Calculated properties

Q: What does HSE06 give for a neutral S-on-Sn antisite in Sn2HgS3 (space group I4/mmm) (30-atom cell)?
A: The density of states N(E) averaged over approximately EF ± 0.4 eV is 0.262 states/eV per atom.

Task: estimate the TASK result for Sr₃In₂P₄ (0 0 1) (space group #58) (thickness t = 8.6 Å).
Answer: electron affinity χ 2.26 eV

Q: What does r²SCAN give for TiTa₂Fe₃ (space group #123) (remark: doubtful)?
A: The density of states N(E) averaged over approximately EF ± 0.4 eV is 0.664 states/eV per atom, the degree of spin polarisation around EF is 38.99 % and the largest local spin magnetic moment μ_spin is 1.508 μ_B.

Q: What does rev-vdW-DF2 give for SrBi₂O₄ (space group #12)?
A: The atomic volume is 18.2 Å³/atom.

Task: estimate the r²SCAN+SOC result for Ba₄CaAg (1 1 0) (space group #123) (thickness t = 8.7 Å).
Answer: density of states N(E) averaged over approximately EF ± 0.2 eV 1.384 states/eV per atom

Q: What does LDA give for CuAl₅ (1 0 1) (space group #123) (thickness t = 13.6 Å)?
A: The calculated bandgap energy is 0.00 eV.

Task: estimate the BEEF-vdW result for lead substituting for scandium (site 2 of 5) in YSc₅InN₇ (space group #160) (site fraction 1/15).
Answer: net spin magnetic moment per cell 0.939 μ_B and largest local spin magnetic moment μ_spin 0.212 μ_B

Q: What does LDA give for the (001) surface of Zr2RhAu6 (space group C2/m) (12.5 Å film)?
A: The density of states N(E) averaged over approximately EF ± 0.2 eV is 0.537 states/eV per atom.